{"compound": "GaAgS2", "space_group": "No. 160", "system": "with the lattice vectors of AgAlS2", "method": "HSE06", "electron effective mass [m_e]": 0.30}
{"compound": "Nb2Se9", "space_group": "No. 15", "method": "rev-vdW-DF2", "formation energy [eV/atom]": -0.5}
{"compound": "RuCoCaGe2", "space_group": "No. 5", "method": "PBEsol", "remark": "doubtful: the average over energy may be far from the value at the Fermi level itself, and can even change the other way", "density of states within about 0.4 eV of the Fermi level [states/eV per atom]": 0.593}
{"compound": "M'-LuTaO4", "space_group": "P2/c", "system": "+0.75% biaxial strain in the (010) plane", "method": "SCAN", "electron effective mass [m_e]": 2.00}
{"compound": "Cu8V", "space_group": "No. 139", "system": "under uniaxial strain of +1.5% in the [001] direction", "method": "PBEsol", "remark": "not the ground state", "magnetic moment [μB/atom]": 0.3}
{"compound": "CsK2MnS4", "space_group": "I-42m", "method": "TASK", "magnetic moment [μB/atom]": 0.2}
{"compound": "Pt2Pd5", "space_group": "C2/m", "system": "+1% biaxial strain in the (001) plane", "method": "PBEsol", "volume [Å³/atom]": 15}
{"compound": "Ir2RbCs3Cl2Br10", "space_group": "No. 25", "method": "r2SCAN", "computed band gap [eV]": 0.0}
{"compound": "L12 Pt3Ti", "space_group": "No. 221", "system": "under uniaxial strain of +0.5% in the [001] direction", "method": "r2SCAN", "remark": "doubtful", "density of states within about 0.2 eV of the Fermi level [states/eV per atom]": 0.386}
{"compound": "NiCs2Cl5", "space_group": "No. 123", "method": "HSE06", "hole mass (harmonic mean over directions) [m_e]": 1.447, "shear modulus (Hill average) [GPa]": 7.33, "Young's modulus (Hill average) [GPa]": 18.21, "highest zone-centre vibration of the computed cell [cm⁻¹]": 352.1, "largest spin moment on one atom [μB]": 1.014, "Poisson's ratio (Hill average)": 0.243}
{"compound": "PbSnAlNaO6", "space_group": "No. 146", "method": "PBEsol", "volume [Å³/atom]": 12}
{"compound": "BaLaSe2F", "space_group": "P4/nmm", "method": "HSE06", "computed smallest direct gap [eV]": 1.000}
{"compound": "Pb2HfBaO6", "space_group": "No. 99", "method": "HSE06", "density [g/cm³]": 9.245, "mean distance to the nearest neighbour [Å]": 2.203, "lattice constant a [Å]": 4.184, "lattice constant c [Å]": 8.475}
{"compound": "hexagonal WSi2", "system": "under uniaxial strain of +2% in the [0001] direction", "method": "HSE06", "computed band gap [eV]": 0.6, "experimental value": "WSi2 (hexagonal, P6222): band gap = 0.4 eV (film, resistivity vs temperature)"}
{"compound": "ZnPb4S5", "space_group": "No. 79", "method": "HSE06", "formation energy [eV/atom]": -0.5}
{"compound": "TiHfO4", "space_group": "No. 113", "method": "AM05", "computed band gap [eV]": 2.4, "experimental value": "TiHfO4 (orthorhombic, Pbcn): optical gap = 3.42 eV (film, annealed, indirect allowed transition, XPS Hf:Ti 0.38:0.62, optical absorption)"}
{"compound": "RuMo15", "space_group": "No. 221", "method": "SG4", "density of states within about 0.4 eV of the Fermi level [states/eV per atom]": 0.793}
{"compound": "CoTaSc", "space_group": "No. 125", "method": "PBEsol", "lowest optical phonon at the zone centre (negative if imaginary) [cm⁻¹]": 51.40}
{"compound": "NiMnS2", "space_group": "No. 166", "method": "HSE06", "largest spin moment on one atom [μB]": 2.418}
{"compound": "zinc blende BN", "method": "HSE06", "computed band gap [eV]": 5.8, "experimental value": "band gap = 6.4 eV (cubic)"}
{"compound": "SrTa2O6", "space_group": "C2/m", "system": "+1.5% biaxial strain in the (100) plane, other dimensions held", "method": "BEEF-vdW", "electron effective mass [m_e]": 1.25}
{"compound": "Ir8Te5S7", "space_group": "No. 1", "system": "ε_biax = -2.4% in the (001) plane", "method": "PBE0-1/3", "computed smallest direct gap [eV]": 1.687, "median energy of the optical transitions [eV]": 4.665}
{"compound": "NiTi2ZrSi4", "space_group": "No. 6", "system": "-3.6% (001) biaxial strain, out-of-plane dimension fixed", "method": "LDA", "density of states within about 0.2 eV of the Fermi level [states/eV per atom]": 0.530, "energy relative to the unstrained cell [meV/atom]": 51.11, "mean in-plane stress, positive in tension [GPa]": -16.83}
{"compound": "Co7Mn", "space_group": "No. 225", "system": "+1% (110) biaxial strain, out-of-plane dimension fixed", "method": "MEAM (force field)", "energy relative to the unstrained cell [meV/atom]": 2.994, "mean in-plane stress, positive in tension [GPa]": 4.218}
{"compound": "AlGaIn2S4", "space_group": "No. 82", "method": "HSE06", "lattice constant a [Å]": 6.904, "lattice constant c [Å]": 8.417, "density [g/cm³]": 3.763, "mean distance to the nearest neighbour [Å]": 2.485}
{"compound": "TlKIn2O2", "space_group": "Cm", "method": "r2SCAN", "density of states within about 0.2 eV of the Fermi level [states/eV per atom]": 0.090}
{"compound": "Ga2Al2NP3", "space_group": "P3m1", "system": "-1.5% uniaxial strain along [0001]", "method": "MACE-MPA-0 (machine-learned potential)", "volume [Å³/atom]": 18}
{"compound": "SnPd5Te2", "space_group": "No. 139", "method": "OFR2", "density of states within about 0.2 eV of the Fermi level [states/eV per atom]": 0.368}
{"compound": "Mo3Co2Cu3", "space_group": "R32", "system": "on the lattice of Mo3Rh2Cu3", "method": "r2SCAN", "transverse speed of sound in a polycrystal [km/s]": 2.398, "elastic Debye temperature [K]": 333.6}
{"compound": "TaGaO4", "space_group": "No. 44", "method": "PBEsol", "bulk modulus [GPa]": 213}
{"compound": "AlInMn2", "space_group": "No. 123", "method": "MACE-MPA-0 (machine-learned potential)", "lowest optical phonon at the zone centre (negative if imaginary) [cm⁻¹]": 112.9}
{"compound": "Ru2VTi3Si4", "space_group": "No. 38", "system": "under uniaxial strain of +3% in the [010] direction", "method": "PBEsol", "volume [Å³/atom]": 14}